First-principles data

## pristine surface of amorphous HfO$_{2}$, O atom (bonded to H and C, and to Hf of the surface; donating an H bond to O) of intact adsorbed EtOH, adsorbed at an areal density of 0.84/nm²
r²SCAN on r²SCAN+rVV10 geometries results
remark: one small patch, and a learned potential made the glass; at best metastable, as a reacted form is lower
Bader effective charge of oxygen in the ground state: -1.26 e
q$_{Bader}$(O) with the core hole (hole charge included): -0.74 e
increase in the adsorbate's Bader electron population with the core hole (an overestimate of the charge transfer): 0.24